Computed values

LAK on r²SCAN geometries run on a-InGaZnO4 (cooling rate 270 K/ps), Zn atom (bonded to 5 O; 3.86 Å from the defect) at an O vacancy holding one H (charge +1; as H on metal; the missing O was bonded to 2 In and 2 Zn; nearest metals Zn at 1.8 Å, Zn at 1.8 Å, In at 2.6 Å, In at 2.7 Å and Ga at 2.8 Å) (remark: such values missed their lab check; a learned potential made the glass) finished: ⁶⁷Zn NQCC (C_Q) = -18.1 MHz
HISS run on wurtzite AlN [P63mc], interstitial H, net spin 0 μB at charge +1 and 1 μB at charge 0, in a metastable form at charge +1 (remark: one charge is never the lowest (negative U); one vibration describes it poorly; from an extrapolated curve; such barriers missed their lab check, and real ones can be far lower) finished: classical activation energy for electron capture at charge +1, from the CC diagram = 0.08 eV, E_b (Marcus), electron capture, q = +1 = 0.12 eV
HISS run on N on O's site in amorphous In-Zn oxide (In:Zn = 1:1), at an O site originally bonded to In at 2.08 Å, In at 2.09 Å, In at 2.26 Å, In at 2.33 Å (remark: a learned potential made the glass; not checked against measurements, and a related check on crystals missed; a single hole may be bound too weakly; one site in one model; includes a lasting rearrangement of the glass) finished: E_CBM - E(1-/0) = 0.88 eV, E(1-/0) - E_VBM = 1.97 eV
RPBE//rev-vdW-DF2 run on the reaction MoOCl4* → MoOCl3* + Cl* on Mo(110) precovered with 3.6 C2H5 per nm², 1.12 nm² cell (remark: the layer rearranges into a higher form than its reference, and a lower one may exist; the clean surface's value is doubtful; the top lies below the separated reactants or products) finished: TS energy shift, covered minus clean surface, gas-referenced = 1.03 eV